Simulation summary

With PBE+D3, we obtain for a (001) slab of orthorhombic Br1 Cl2 K3 (space group Immm, #71) (20.7 Å thick layer) a valence band maximum below the vacuum level of 5.62 eV.

Calculations on an isolated sheet of rhombohedral Ga2 Se1 Te1 (space group R3m, #160) (1 ML) with vdW-DF2 (remark: doubtful) yield a valence band maximum below the vacuum level of 5.05 eV.

With HSE06, we obtain for an isolated sheet of monoclinic Mo2 S3 Se1 (space group P2_1/m, #11) (1 ML) (remark: doubtful) a valence band maximum below the vacuum level of 5.93 eV.

With PBE, we obtain for a (11-20) slab of trigonal As2 Bi1 Ga2 In1 (space group P3m1, #156) (8.6 Å thick layer) a valence band maximum below the vacuum level of 4.54 eV.

Calculations on the (110) surface of Pb2SSe (space group P2/m) (3.7 Å film) with PBEsol yield a valence band maximum below the vacuum level of 4.21 eV.

Calculations on an isolated sheet of monoclinic Bi4 Ge1 Se8 Sn1 (space group Cm, #8) (1 ML) with HSE06 (remark: doubtful) yield a valence band maximum below the vacuum level of 5.89 eV.

With LDA, we obtain for an isolated sheet of CdI2-type platinum diselenide (thickness of 2 layers) a valence band maximum below the vacuum level of 5.04 eV.

With PBE, we obtain for the (110) surface of SnGe (space group F-43m) (8.8 Å film, hydrogen-capped) a valence band maximum below the vacuum level of 4.54 eV.

Calculations on a (010) slab of monoclinic KO3Cl (space group P2_1/m, #11) (14.0 Å thick layer) with r2SCAN yield a valence band maximum below the vacuum level of 6.93 eV.

With PBE, we obtain for the (100) surface of Ga3As2Sb (space group I-4m2) (8.2 Å film) a valence band maximum below the vacuum level of 4.63 eV.

Calculations on a (001) slab of monoclinic lithium niobate (space group C2/c, #15) (19.6 Å thick layer) with r²SCAN+D3(BJ)-ATM yield a valence band maximum below the vacuum level of 6.47 eV.

With PBE, we obtain for a (11-20) slab of sodium yttrium fluoride (~8 Å thick ({110} of the parent cubic lattice)) a valence band maximum below the vacuum level of 7.35 eV.

With RPBE, we obtain for a (100) slab of polar orthorhombic zirconia (8.0 Å thick layer) (remark: doubtful: the cells may differ in a second way, such as a distortion that only some of them made, so their differences needn't come from the stated change) a valence band maximum below the vacuum level of 6.83 eV.

Calculations on a (11-20) slab of hexagonal cesium magnesium chloride (14.9 Å thick layer) with PBE yield a valence band maximum below the vacuum level of 6.78 eV.

Calculations on an isolated sheet of molybdenum disulfide with PBEsol yield a valence band maximum below the vacuum level of 5.97 eV.

With PBE+D3(BJ), we obtain for a sheet of Ga4N3Cl3 (space group Cm) (2 layers) (remark: doubtful) a valence band maximum below the vacuum level of 6.68 eV.

Calculations on a (100) slab of rutile hafnium oxide (space group P4_2/mnm, #136) (4.8 Å thick layer) with PBE yield a valence band maximum below the vacuum level of 7.53 eV.

With PBE, we obtain for the (100) surface of GaAlS3 (space group C2/m) (7.6 Å film) a valence band maximum below the vacuum level of 6.03 eV.

With r2SCAN, we obtain for a (001) slab of monoclinic In1 S2 Se2 Ta1 (space group P2_1/c, #14) (6.3 Å thick layer) a valence band maximum below the vacuum level of 5.92 eV.

Calculations on a (110) slab of chalcopyrite copper indium sulfide (9.9 Å thick layer) with HSE06 yield a valence band maximum below the vacuum level of 5.83 eV. In experiments on CuInS2 (I-42d), the ionisation energy is 5.05 eV.

With PBE, we obtain for a (100) slab of orthorhombic zinc germanium nitride (5.5 Å thick layer) a valence band maximum below the vacuum level of 5.66 eV.

Calculations on an isolated sheet of Al2 B1 N3 with PBEsol yield a valence band maximum below the vacuum level of 5.41 eV.

With HSE06, we obtain for the (11-20) surface of 2H-CuAlO2 (space group P63/mmc) (7.1 Å film) a valence band maximum below the vacuum level of 5.54 eV.

With LDA, we obtain for a (001) slab of germanium-I (slab thickness 10.0 Å, H-passivated) a valence band maximum below the vacuum level of 4.49 eV.

Calculations on a (010) slab of orthorhombic In2 N3 Y1 (space group Immm, #71) (9.7 Å thick layer) with HSEsol yield a valence band maximum below the vacuum level of 4.66 eV.

Calculations on a (100) slab of orthorhombic As1 Ga3 P1 Sb1 (space group Imm2, #44) (10.1 Å thick layer) with HSEsol yield a valence band maximum below the vacuum level of 5.07 eV.

With LDA, we obtain for an isolated sheet of aluminum chloride a valence band maximum below the vacuum level of 8.00 eV.

Calculations on an isolated sheet of germanium selenide with LDA yield a valence band maximum below the vacuum level of 4.37 eV.

With LDA, we obtain for a (001) slab of rock-salt yttrium nitride (7.4 Å thick layer) a valence band maximum below the vacuum level of 3.51 eV.

With PBE, we obtain for a neutral sulfur-site vacancy (VS) in a sheet of Mo1 S1 Te1 (+1% in-plane biaxial strain, 36-atom supercell) (remark: doubtful) a valence band maximum below the vacuum level of 4.16 eV.

With LDA, we obtain for an isolated sheet of monoclinic Br1 In1 Sb2 Se4 (space group C2/m, #12) (thickness of 2 layers) a valence band maximum below the vacuum level of 5.75 eV.

Calculations on a (110) slab of tetragonal As1 Cu1 N2 (space group I-42d, #122) (9.6 Å thick layer) with HSE06 yield a valence band maximum below the vacuum level of 5.82 eV.